[DD-r²SCAN + one-dimensional multiphonon theory with HSE06 coupling] hafnon (hafnium orthosilicate), Y on the Hf site, net spin 1 μB at charge 0 and 0 μB at charge -1 (remark: the carrier changes its orbital on the way; from an extrapolated curve; other routes probably dominate; near or past the s-wave limit, so it only shows fast capture; such values missed their lab check badly, and real capture can be far faster): direct nonradiative multiphonon hole capture cross section at T = 300 K, initial charge state -1 = 3e-13 cm²
[PBEsol ΔSCF on r²SCAN+rVV10 geometries] clean C54-TiSi2(001), Cl atom (bonded to Ti of the surface; one of 2 alike) of reacted MoOCl4 (split into Cl2Mo (on Si and Ti), O (on Si and Ti) and 2 × Cl (on Ti)), coverage 0.64 per nm² (remark: not checked against measurements; the thin slab distorts; the surface is metastable, as it has a lower form; other products may be lower): Cl 2p3/2 BE shift (after adding the work function of the surface without adsorbates, reference: Cl attached to Mo in MoOCl4 vapor) = -3.97 eV
[PBEsol ΔSCF on r²SCAN+rVV10 geometries] surface-hydroxylated anatase TiO2(001) (4.7 OH_t/nm²), surface O atom (bonded to Ti; accepting an H bond from N, accepting 2 H bonds from O; 0.2 Å below the adsorbate-free surface's top heavy atom) beside reacted trimethyl(pyrrolidino)silane (turned into C7H18NSi (with H from the slab, with no bond to the surface)), coverage 0.78 per nm² (remark: its lab check passed, but had no case like this; the real surface's full reconstruction is left out; other products may be lower): BE(O 1s) relative to E_vac of the surface prior to adsorption (single-line experimental calibration) = 535.44 eV, O 1s binding energy shift relative to the substrate peak = -0.25 eV
[r2SCAN meta-GGA] cubic Y2O3 (space group Ia-3), Ti on Y's site, on the Y site with 6 O neighbours at a mean 2.28 Å, net spin 0 μB at charge +1 and 1 μB at charge 0 (remark: this method missed its lab check): (+/0) donor level above the valence band = 3.26 eV, donor ionization energy (+/0) = 1.41 eV
[HSE06 hybrid DFT] quartz (silicon dioxide) (space group P3_221), Ag on the Si site, charge +1, spin 1, about C1 symmetry, nucleus: O with 2 Si at 1.60 to 1.62 Å, 2.54 Å from the atom with the most spin (remark: a lower, rearranged state exists; may be spin-contaminated): Np↑ − Np↓ in the atom's PAW sphere = 0.066 electrons
[r²SCAN+rVV10] clean Ru(0001), band of the rock of CH3 bonded to three Ru (the lower in wavenumber of 2 such; one mode per cell) at the reacting site after the step OMe* → O* + CH3* (earlier: OMe is adsorbed alone), 1.0 nm² cell (remark: such values missed their lab check in r2SCAN+rVV10; the product may have lower forms): harmonic frequency ω = 442 cm-1, harmonic wavenumber after deuteration (H → D) = 333 cm-1
[DD-r²SCAN] GaN (gallium(III) nitride), Si on the Ga site next to a N interstitial, in its lowest form at each charge (remark: the pair may not be bound; not checked against measurements): relaxation volume of the defect with charge +2, electron chemical potential at the VBM = 8.9 Å3, relaxation volume at charge +2, Fermi level at the bottom of the conduction band = 20.9 Å3, change in formation energy per unit tensile biaxial strain in the (001) plane for charge state +2 with the Fermi level at the valence band maximum = -187 meV/%, dE_f/dε for uniaxial stress ∥ [100] (ε > 0 in tension, q = +2, EF = E_VBM, min. over orientations) = -79 meV/%, maximum strain derivative of the defect formation energy over orientations, uniaxial tension along [100], charge state +2, Fermi level at the VBM = -31 meV/%
[DD-r²SCAN] monoclinic zirconium dioxide (space group P2_1/c), C in an interstitial position, net spin 1 μB at charge +3 and 0 μB at charge +2, in a metastable form at charge +2 (remark: one charge is never the lowest (negative U); the host also self-traps holes; such values missed their lab check): PL FWHM (0 K, hole capture, initial charge +2) = 0.72 eV
[r²SCAN+rVV10//rev-vdW-DF2] dissociation of MoBr4* into MoBr3* and Br* on the Si-terminated (112) surface of tetragonal MoSi2 precovered with 16.9 Si/nm², 1.24 nm² cell (remark: the same calculation in rev-vdW-DF2 missed its lab check on clean surfaces' barriers; the surface itself rearranges; the layer rearranges into a lower form than its reference; an adsorbed state may be short-lived; the layer has a lower arrangement that the search missed; the saddle has no imaginary mode on a rigid slab; counts from the reactant's rearranged layer): reaction barrier measured from the adsorbed reactant = 0.17 eV
[r2SCAN meta-GGA] amorphous In-Ga oxide (In:Ga = 3:1), O atom (bonded to 3 In and 1 Ga; 3.09 Å from the defect) at an O vacancy with one H 3.6 Å away (charge -1; as H on metal; the missing O was bonded to 3 In and 1 Ga; the metals nearest to the vacant site are Ga at 1.3 Å, In at 1.7 Å, In at 2.6 Å, In at 2.6 Å and In at 3.7 Å) (remark: such values missed their lab check; a learned potential made the glass; metals trap two of the electrons, and in HSE06 such forms are almost never as stable as charge +1): ¹⁷O quadrupole coupling constant (C_Q) = -2.71 MHz, ηQ = 0.37
[transition-state theory on rev-vdW-DF2//r²SCAN+rVV10] β-Si3N4(0001) functionalized with 6.0 NH2 and 6.0 NH per square nanometer, reaction N-H* + SnCl4 → N-SnCl3* + HCl (first ligand exchange), 1.50 nm² cell (remark: r2SCAN+rVV10 missed its lab check on barriers): log10(k/s⁻¹) from the adsorbed state at 400 °C = 3.1
[rev-vdW-DF2] adsorbate-free (-111) face of monoclinic-phase HfO2, band of the symmetric N-C stretch of CH3 bonded to N (mixed with the Si-O stretch of O bonded to two Hf and Si; the higher in wavenumber of 2 such; one mode per cell) at the reacting site after the step SiMe2(NMe2)2 → SiMe2(NMe2)* + NMe2*, 1.3 nm² cell (remark: such values missed their lab check in r2SCAN+rVV10; the product may have lower forms): harmonic frequency ω = 955 cm-1